Simulation summary

Within HSE06-D3(BJ)//r2SCAN+rVV10, the reaction O-Mn(EtCp)* + H2O → O-Mn(OH)* + EtCpH (co-reactant's ligand exchange; following O-H* + Mn(EtCp)2 → O-Mn(EtCp)* + EtCpH; the grafted Mn is bonded to one O and one OH of the surface) on SiO<sub>2</sub>(101) surface (α-cristobalite) bearing 4.9 OH/nm² as single silanols (1.63 nm² cell) (remark: r2SCAN+rVV10 missed its lab check on barriers) is found to have a forward reaction barrier from the adsorbed state of 0.70 eV, a transition-state energy relative to the separated reactants of -0.02 eV, an activation energy of the reverse reaction starting from the adsorbed products of 0.58 eV and a maximum uphill energy along the full pathway through desorption, from any state to any later one of 0.91 eV.

The reaction SnCl2(g) → SnCl2* (addition to dangling bonds; the Sn atom bridges the two sites) at the two atoms of one dimer (bare Ge and bare Ge) on Ge(001)-(2×1):H surface, apart from the reacting sites (2.56 nm² cell) was studied in HSE06-D3(BJ)//r2SCAN+rVV10 with a ωB97M-V cluster correction (remark: r2SCAN+rVV10 missed its lab check on barriers; a barrierless path may exist; a lower path may exist), where its forward reaction barrier from the adsorbed state equals 1.08 eV, its transition-state energy relative to the separated reactants equals -0.86 eV and its reverse barrier height E<sub>b</sub>,rev equals 0.23 eV.

Within HSE06-D3(BJ)//r2SCAN+rVV10, the etch step (*N)3Si(NH2) + HF(g) → (*N)2SiF(NH2) + *NH (HF breaking the Si-N back bond, with a neighbouring group of the surface as the proton's relay) on Si<sub>3</sub>N<sub>4</sub> (amorphous, surface NH<sub>2</sub>: 4.3 nm⁻², surface NH: 4.3 nm⁻²) (at the Si that starts bonded to N at 1.72, N at 1.75, N at 1.77 and N at 1.77 Å, whose 1.77 Å bond breaks, 1.16 nm² cell) (remark: r2SCAN+rVV10 missed its lab check on barriers; a barrierless path may exist; a higher saddle may lie on the way; its edge-sharing tetrahedra may be unusually reactive; one patch of a glass that a learned potential made; one site of one small amorphous model; the saddle covers only a later part of the step; the surface is metastable, as it has a lower form) is found to have a ΔE‡ relative to the adsorbed reactants of 2.18 eV and a transition-state energy relative to the separated reactants of 1.24 eV.

Within r2SCAN+rVV10, the etch step (*Si)SiBr3 + Br(g) → *Si• + SiBr4(g) (Br• breaking the last Si-Si back bond; once the site has reacted with 2 HBr) on (2×1)-reconstructed Si(100) carrying one H on every dimer atom (1.18 nm² cell) (remark: this method missed its lab check on barriers; a barrierless path may exist; semilocal DFT tends to lower or remove radicals' barriers; the path was followed in a higher electronic state) is found to have an intrinsic barrier from the adsorbed state of 0.66 eV and an E<sub>a</sub>,rev (from the adsorbed products) of 2.27 eV.